Computed values

When AsTe2 [R-3m] is calculated with LDA, the density of states within about 0.2 eV of the Fermi level is 0.765 states/eV per atom.